Computed values

Calculations on Ta₂O₅ (Cmmm, No. 65) (-1.6% axial strain in the [001] direction) with PBE yield a maximum distance from O to its first-shell neighbors of 2.233 angstrom and a strain averaged over the two transverse directions of 0.118 %.
Calculations on Hf₂S₃O (P2₁, No. 4) ((100) in-plane biaxial strain of -0.8%) with PBE yield a maximum distance from O to its first-shell neighbors of 2.110 angstrom and a strain component in the direction normal to (100) of 0.887 %.
With PBEsol, we obtain for TiSiO₄ (C2, No. 5) ((001) in-plane biaxial strain of +1%) a maximum distance from O to its first-shell neighbors of 1.805 angstrom and a strain component in the direction normal to (001) of -1.095 %.
Calculations on CaCO₃ (Pnma, No. 62) with r2SCAN yield a maximum distance from O to its first-shell neighbors of 1.295 angstrom.
Calculations on V₄CuCaO₁₂ (P1̄, No. 2) ((001) in-plane biaxial strain of -0.75%) with PBE yield a maximum distance from O to its first-shell neighbors of 2.331 angstrom and a strain component in the direction normal to (001) of 0.277 %.
Calculations on HfTi3O8 (C222) (-1.5% biaxial strain in the (100) plane) with PBEsol yield a maximum distance from O to its first-shell neighbors of 2.088 angstrom and a strain component in the direction normal to (100) of 1.720 %.
With PBE, we obtain for θ-Al₂O₃ (C2/m, No. 12) ((001) in-plane biaxial strain of +1%) a maximum distance from O to its first-shell neighbors of 2.037 angstrom and a strain component in the direction normal to (001) of -0.472 %.
Calculations on BiSbO2Te2 (Cmmm) (at 6 GPa) with PBE yield a maximum distance from O to its first-shell neighbors of 2.260 angstrom and a (V − V0)/V0 of -7.626 %.
With PBE, we obtain for NbFeLiO₄ (Imma, No. 74) a maximum distance from O to its first-shell neighbors of 2.211 angstrom.
With LDA, we obtain for PbGeO₃ (Cm, No. 8) (+1% axial strain in the [100] direction) a maximum distance from O to its first-shell neighbors of 2.156 angstrom and a strain averaged over the two transverse directions of -0.078 %.
Calculations on NbCu₄Li₃O₈ (C2/m, No. 12) (-1.2% axial strain in the [001] direction) with PBEsol yield a maximum distance from O to its first-shell neighbors of 2.165 angstrom and a strain averaged over the two transverse directions of 0.406 %.
With PBEsol, we obtain for Sr2HfTiO6 (Amm2) (-2.4% biaxial strain in the (001) plane) a maximum distance from O to its first-shell neighbors of 2.045 angstrom and a strain component in the direction normal to (001) of 1.973 %.
With PBEsol, we obtain for AlGaO₃ (Cm, No. 8) ((001) in-plane biaxial strain of -0.75%) a maximum distance from O to its first-shell neighbors of 2.037 angstrom and a strain component in the direction normal to (001) of 0.472 %.
Calculations on Nb3WO8 (C2/m) (-1.5% biaxial strain in the (001) plane) with r2SCAN yield a maximum distance from O to its first-shell neighbors of 2.088 angstrom and a strain component in the direction normal to (001) of 1.732 %.
Calculations on Sn₃MgO₄ (Cm, No. 8) with PBE+D3(BJ) yield a maximum distance from O to its first-shell neighbors of 2.748 angstrom.
Calculations on Li2SiO3 (Cmc21) (-2.4% biaxial strain in the (001) plane) with r2SCAN yield a maximum distance from O to its first-shell neighbors of 1.685 angstrom and a strain component in the direction normal to (001) of 1.701 %.
With PBEsol, we obtain for SnSiO₄ (Cmmm, No. 65) ((100) in-plane biaxial strain of -1.5%) a maximum distance from O to its first-shell neighbors of 2.249 angstrom and a strain component in the direction normal to (100) of 0.728 %.
With PBE+D3(BJ), we obtain for Sn₅CdO₆ (Cm, No. 8) (-1.5% axial strain in the [100] direction) a maximum distance from O to its first-shell neighbors of 2.335 angstrom and a strain averaged over the two transverse directions of 0.228 %.
With PBE, we obtain for GeSiO4 (Cmmm) (-2.4% uniaxial strain along [100]) a maximum distance from O to its first-shell neighbors of 1.943 angstrom and a strain averaged over the two transverse directions of 0.314 %.
With PBE, we obtain for Zr₂CaBaO₆ (Imm2, No. 44) (-0.75% axial strain in the [100] direction) a maximum distance from O to its first-shell neighbors of 2.148 angstrom and a strain averaged over the two transverse directions of 0.200 %.
Calculations on VGaO₄ (Cmmm, No. 65) with PBEsol yield a maximum distance from O to its first-shell neighbors of 2.067 angstrom.
With r2SCAN, we obtain for β-Y₂Si₂O₇ (C2/m, No. 12) ((100) in-plane biaxial strain of -3%) a maximum distance from O to its first-shell neighbors of 1.642 angstrom and a strain component in the direction normal to (100) of 2.466 %.
With r2SCAN, we obtain for Ca2Cr2O5 (Pbam) (+1% biaxial strain in the (001) plane) (remark: not the ground state) a maximum distance from O to its first-shell neighbors of 1.957 angstrom and a strain component in the direction normal to (001) of -0.730 %.
Calculations on ZnMgO₂ (Ima2, No. 46) with PBEsol yield a maximum distance from O to its first-shell neighbors of 1.989 angstrom.
Calculations on GeSi₂O₆ (C2, No. 5) (biaxially strained by +1.5% in the (010) plane, cell otherwise fixed) with PBE (remark: doubtful) yield a maximum distance from O to its first-shell neighbors of 1.771 angstrom.
With PBE, we obtain for GaBiO₃ (C2/m, No. 12) (-0.8% axial strain in the [001] direction) a maximum distance from O to its first-shell neighbors of 2.130 angstrom and a strain averaged over the two transverse directions of 0.200 %.
With PBE, we obtain for V₆O₁₃ (C2/m, No. 12) ((001) in-plane biaxial strain of -0.5%) a maximum distance from O to its first-shell neighbors of 2.086 angstrom and a strain component in the direction normal to (001) of 0.513 %.
With PBEsol, we obtain for NiFe₃O₄ (Pmmm, No. 47) ((001) in-plane biaxial strain of +1%) a maximum distance from O to its first-shell neighbors of 2.136 angstrom and a strain component in the direction normal to (001) of -1.423 %.
Calculations on WK₂O₄ (C2/m, No. 12) ((001) in-plane biaxial strain of -0.8%) with PBEsol yield a maximum distance from O to its first-shell neighbors of 1.786 angstrom and a strain component in the direction normal to (001) of 0.386 %.
Calculations on TaNbO5 (P21/m) (-1.5% biaxial strain in the (001) plane) with PBEsol yield a maximum distance from O to its first-shell neighbors of 2.223 angstrom and a strain component in the direction normal to (001) of 1.247 %.
With r2SCAN, we obtain for Sb2O5 (P21/c) (+0.8% biaxial strain in the (100) plane) a maximum distance from O to its first-shell neighbors of 2.150 angstrom and a strain component in the direction normal to (100) of -0.612 %.
Calculations on karrooite (Ti₂MgO₅) ((100) in-plane biaxial strain of -1%) with r2SCAN yield a maximum distance from O to its first-shell neighbors of 2.170 angstrom and a strain component in the direction normal to (100) of 0.816 %.